Simulation summary

1. Rh3PtAl4 (Pmmm, No. 47): PBEsol mean atomic volume 13.4 Å³ per atom
2. Fe5Al3 (Im-3m, No. 229): MACE-MPA-0 (machine-learned potential) mean atomic volume 11.8 Å³ per atom
3. Sr2OPo (P4/nmm, No. 129): mBEEF mean atomic volume 28.8 Å³ per atom
4. OsGa3 (P4_2/mnm, No. 136), -2.4% biaxial strain in the (001) plane: PBEsol mean atomic volume 17.3 Å³ per atom